First-principles data

[HSE06 hybrid DFT] MgZrPtAg (space group F-43m), (110) slab, 7.0 Å thick film: electron work function = 3.93 eV
[r2SCAN meta-GGA] LaInO (space group P4/nmm), (100) slab, 4.0 Å thick film: E_surf = 0.76 J m-2
[evGW0@r²SCAN] SrCaAuP (space group Cm): calculated band-gap energy = 1.06 eV
[AM05] Na2LiTaS4 (space group P-42m): calculated widest gap in the density of states around EF = 3.169 eV, calculated energy gap between occupied and unoccupied states = 3.169 eV
[rVV10] HfTiPt2Se8 (space group C2): bulk modulus = 36 GPa
[SOGGA] Ag2CdGeS4 (space group Pna21), gold atom occupying a cadmium lattice site, 1 of 4 replaced (remark: doubtful: it includes the strain energy of another functional's geometry): substitution energy = 1.76 eV
[HISS] ordered Cd0.5Zn0.5S (space group Pna21): calculated band-gap energy = 3.16 eV
[r2SCAN meta-GGA] ordered Sn0.0625Si0.4375Ge0.5 (space group P-42m), neutral silicon monovacancy (site 4 of 4), supercell of 32 atoms: mean outward NN displacement Δr around the defect = -0.178 Å, largest displacement magnitude among host-lattice atoms = 0.199 Å
[PET-OMat-S (machine-learned potential)] TaPt3Se8 (space group P-3m1), sulfur atom occupying a selenium lattice site (site 2 of 4), 1 of 24 replaced (remark: doubtful: it includes the strain energy of another functional's geometry): substitution energy = 0.06 eV
[r2SCAN meta-GGA] AgHg2GaTe4 (space group I-42m), Cd substituting for Hg, 1 in 8: unit-cell edge length a = 6.468 Å, unit-cell edge length c = 12.64 Å, average distance from the impurity site to the 4 nearest atoms = 2.833 Å, per-atom volume change ΔV/V0 = 0.001 %
[r2SCAN meta-GGA] YCo2Ga2 (space group I4/mmm), tantalum atom occupying an yttrium lattice site, 1 of 5 replaced: DOS within ~0.4 eV of EF = 0.614 states/eV per atom
[HSE06 hybrid DFT] LaNi2Si2 (space group P4/nmm), (100) slab, 6.1 Å thick film: electron work function = 3.67 eV
[HSE06 hybrid DFT] monoclinic ZnWO4, silicon atom occupying a zinc lattice site, 1 of 4 replaced: unit-cell edge length a = 4.571 Å, b-axis lattice constant = 5.625 Å, unit-cell edge length c = 4.924 Å, average distance from the impurity site to the 6 nearest atoms = 1.851 Å, per-atom volume change ΔV/V0 = -4.458 %
[GGA-PBEsol] ZrIrIn5 (space group P4/mmm), yttrium atom occupying a zirconium lattice site, 1 of 4 replaced: DOS within ~0.4 eV of EF = 0.416 states/eV per atom
[GGA-PBEsol] Ti3Sn (space group Pm-3n): DOS within ~0.4 eV of EF = 1.502 states/eV per atom
[PET-OMat-S+D3(BJ) (machine-learned potential)] Al3As2Sb (space group Pm), neutral arsenic monovacancy (site 3 of 4), vs. pure elements, 48 atoms/cell: formation energy E_f = 3.75 eV
[SevenNet-0 (machine-learned potential)] YCuBC (space group P4/nmm) (remark: without LO-TO splitting): ω_max(Γ) = 1017 cm⁻¹
[HSE06 hybrid DFT] FeCo4Ni7 (space group P-1), (001) slab, 12.0 Å thick film: electron work function = 4.34 eV
[r²SCAN+rVV10] Sn2HfSiO6 (space group R3), free-standing 2D crystal, layer count 1: calculated band-gap energy = 4.13 eV
[SevenNet-l3i5 (machine-learned potential)] TiCu3Ni2 (space group R3m): cell volume per atom = 12.4 Å3/atom
[DFT-LDA] Ga9NAs8 (space group P31m), neutral arsenic monovacancy (site 1 of 3), vs. pure elements, 36 atoms/cell (remark: doubtful: it includes the strain energy of another functional's geometry): formation energy E_f = 2.95 eV
[PET-OMat-S (machine-learned potential)] VW4Si10 (space group Fmmm) (remark: without LO-TO splitting): ω_max(Γ) = 433 cm⁻¹
[HSE06 hybrid DFT] Ag4CuIn (space group Amm2), (010) slab, 5.9 Å thick film: electron work function = 4.15 eV
[GGA-PBEsol] SnAg2InBi (space group P3m1): cell volume per atom = 24.6 Å3/atom